DFT results

Sc2AuAl4Ge2 (I4/mmm), constrained to the Sc2NiAl4Ge2 lattice | DFT (r2SCAN) | N(E) within ~0.2 eV of EF: 0.340 states/eV per atom
VMnAl2 (P4/mmm), +3% biaxial strain in the (001) plane, other dimensions held | DFT (r2SCAN) | N(E) within ~0.2 eV of EF: 0.592 states/eV per atom | spin polarization ratio near the Fermi energy: -31.50 % | maximum site-projected spin moment: 3.385 μB
W2SnS6 (P3m1), biaxially strained by -3% in the (0001) plane | rev-vdW-DF2 | N(E) within ~0.2 eV of EF: 0.177 states/eV per atom | strain energy: 25.55 meV/atom | mean in-plane stress σ∥ (positive = tensile): -6.994 GPa
NbC (P-6m2), -1.6% uniaxial strain along [0001] | PBEsol+SOC | N(E) within ~0.2 eV of EF: 0.836 states/eV per atom | Fermi velocity averaged over the Fermi surface: 3.537 10⁵ m/s
Mo4IrRhCu2 (P4/mmm) | DFT (r2SCAN) | N(E) within ~0.2 eV of EF: 1.059 states/eV per atom | Hill-averaged shear modulus GH: 64.12 GPa | Hill-averaged Young's modulus: 177.7 GPa | single-crystal elastic constant C11: 296.5 GPa | single-crystal elastic constant C12: 283.1 GPa | single-crystal elastic constant C13: 199.2 GPa
LuWF6 (Fm-3m) | WC | N(E) within ~0.2 eV of EF: 1.638 states/eV per atom
Hg9Li (Pmmm) | DFT-PBEsol | N(E) within ~0.2 eV of EF: 0.262 states/eV per atom
TiNi4Au (F-43m), at 7.5 GPa | DFT (LDA) | N(E) within ~0.2 eV of EF: 0.631 states/eV per atom